First-principles data

orthorhombic erbium manganite / r²SCAN+U / isochoric specific heat at 298 K: 0.361 J/(g K)
monoclinic H3O2 (C2/c) / r²SCAN+rVV10 / isochoric specific heat at 298 K: 1.52 J/(g K)
cubic K2LiAlF6 / r2SCAN / isochoric specific heat at 298 K: 0.923 J/(g K)
black dioptase (copper metasilicate) / r2SCAN / isochoric specific heat at 298 K: 0.588 J/(g K)
orthorhombic Sr3AgF7 (Cmcm) / r2SCAN / isochoric specific heat at 298 K: 0.498 J/(g K)
triclinic FeVO4·H2O (P-1) / r²SCAN+U / isochoric specific heat at 298 K: 0.771 J/(g K)
Ca6VN5 (P63/mcm) / r2SCAN / isochoric specific heat at 298 K: 0.686 J/(g K)
monoclinic Pd2SnO6 (C2/m) / r²SCAN+rVV10 / isochoric specific heat at 298 K: 0.374 J/(g K)